According to LAK ΔSCF on r²SCAN geometries, a Zn atom (neighbours O at 1.96, 2.02 and 2.03 Å; H at 1.61 Å; nearest metal Zn at 2.65 Å; 1.61 Å from the defect) at an O vacancy with one H 2.1 Å away (charge -1; as H on metal; the missing O was bonded to 2 In, 1 Ga and 1 Zn; the metals nearest to the vacant site are In at 1.3 Å, In at 2.1 Å, Ga at 2.3 Å, Zn at 2.7 Å and Ga at 3.4 Å) in InGaZnO4 (amorphous, quench rate = 3 K/ps) (remark: not checked against measurements; a learned potential made the glass; metals trap two of the electrons, and in HSE06 such forms are almost never as stable as charge +1; without the cell's charged background, about 0.2 eV higher per unit of positive charge) has a core-level Zn 2p binding-energy shift (relative to its element's mean in the defect-free film) of 0.23 eV.
According to RPBE//rev-vdW-DF2, SiH2Cl adsorbed on Si-terminated CoSi2(111) precovered with 0.7 iPr-dad per nm² (1.49 nm² cell, iPr-dad: 1,4-diisopropyl-1,4-diazabutadiene) (remark: the same calculation in rev-vdW-DF2 missed its lab check on clean surfaces) has a formation energy (against SiH4(g), HCl(g) and H2(g)) of -1.17 eV.
At the r²SCAN molecular dynamics level, the recoil ejection of HfCl from the surface of hydroxylated monoclinic HfO2(001), with 7.6 bridging OH per nm², then modified (OH replaced by Cl: 0.9 per nm²) (18.21 eV recoil along the outward surface normal applied to HfCl as a unit, bridging ligands included, 5 Hf-O and 1 Cl-Hf surface bonds, Hf 1.80 Å beneath the topmost atom, 1.06 nm² supercell, T = 0 K, single MD trajectory, fragment taken as the kicked atoms with any ligands carried along, less any that detached) (remark: may be off, as the trajectory didn't conserve energy well) shows a magnetic moment within the departing fragment's atomic spheres (at 140.8 fs) of 0.00 μB, a magnetic moment within the departing fragment's atomic spheres (at 172.3 fs) of 0.00 μB, a magnetic moment within the departing fragment's atomic spheres (at 205.3 fs) of 0.00 μB, a magnetic moment within the departing fragment's atomic spheres (at 242.83 fs) of 0.00 μB, a magnetic moment within the departing fragment's atomic spheres (at 283.3 fs) of 0.00 μB and a magnetic moment within the departing fragment's atomic spheres (at 322.3 fs) of 0.00 μB.
According to BEEF-vdW on rev-vdW-DF2 geometries, an ordered monolayer of the carboxylic acid C12H25NO2 (R-COOH → RCOO* + ½ H2, R = 11-aminoundecyl) on clean silver (111) surface (remark: not checked against measurements; a small difference, which magnifies errors) has a reaction energy per added molecule (on going from 3.97 to 4.63 per nm², negative if favourable) of -1.2 eV and a reaction energy per added molecule (on going from 4.63 to 5.56 per nm², negative if favourable) of 0.1 eV.
At the ωB97X-D3(BJ) level, the transition state of the gas-phase ligand exchange Rh(EtCp)(chd) + AlCl3 → Rh(chd)Cl + Al(EtCp)Cl2 (singlet path, step 1 of 2; chd: 1,3-cyclohexadiene) shows a magnitude of the imaginary frequency of 67 cm-1 and a total Hirshfeld charge on the first reactant's atoms of 0.37 e.
According to HSE, an indium–nitrogen defect pair (In_Ge–N_Ge) in germanium-I (net spin moment: 0 μB for charge 0, 1 μB for charge -1) (remark: depends on the cell's size; such barriers missed their lab check, and real ones can be far lower) has a Marcus capture barrier (electron capture at charge 0) of 0.07 eV.
According to r²SCAN on HSE06 geometries, a silver–lithium defect pair (Ag_Zn–Li_Zn) in wurtzite zinc oxide (P6_3mc, #186) (charge -1, spin 1/2, about Cs symmetry, nucleus: O with 1 Li at 1.92 Å and 3 Zn at 1.93 Å, 4.6 Å from the atom with the most spin) (remark: in a test radical the isotropic part was over 25% off the all-electron value) has an isotropic ¹⁷O hyperfine coupling a of -2.32 MHz and an axial ¹⁷O hyperfine coupling b (A∥ = a + 2b) of -2.10 MHz.
According to PBEsol on r²SCAN geometries, tantalum on the titanium site (Ta_Ti) in titanium silicon carbide (Ti3SiC2) (P6_3/mmc, #194) (most favorable crystallographically distinct site) (remark: not checked against measurements) has a solution energy (against bulk Ta and bulk Ti) of 0.07 eV.
According to HSE, Ca on Al's site next to Ge on Al's site in α-Al2O3 (R-3c) (charge +1, spin 1/2, about C1 symmetry, nucleus: O with 4 Al at 1.84 to 1.98 Å, 2.8 Å from the atom with the most spin) has a net p spin on the atom (in its PAW sphere) of 0.020 electrons.
According to r²SCAN+rVV10//rev-vdW-DF2, the reaction Ta(NH3)(Cp)* → Ta(NH3)* + (Cp)* on N-terminated ε-TaN(10-11) (remark: the same calculation in rev-vdW-DF2 missed its lab check; the barrier may be far too high, as the path may not begin at the reactant's lowest pose; DFT didn't follow the whole path) has an activation barrier from the adsorbed reactant of 1.64 eV.
At the binary-encounter-Bethe (BEB) theory on Hartree-Fock orbitals with an ωB97M-V threshold level, gaseous Mn(EtCp)(OH) (name: (ethylcyclopentadienyl)(hydroxo)manganese) (remark: not checked against measurements; its ionization threshold is unsure) shows a total electron-impact ionization cross section at 8 eV of 0.0244 Å², a total electron-impact ionization cross section at 10 eV of 0.595 Å², a total electron-impact ionization cross section at 12 eV of 1.37 Å², a total electron-impact ionization cross section at 15 eV of 3.01 Å², a total electron-impact ionization cross section at 20 eV of 7.02 Å² and a total electron-impact ionization cross section at 30 eV of 13.3 Å².
At the r²SCAN+rVV10 level, the reaction Y* + CH3OH(g) → Y(OCH3)* + H* (on O) at a top Y atom (originally bonded to 5 O) on clean Y2O3(111) slab with the bixbyite structure (A = 1.94 nm² per surface cell) (remark: not checked against measurements; a state may be metastable) shows a reaction energy of the ligand's uptake of -2.29 eV.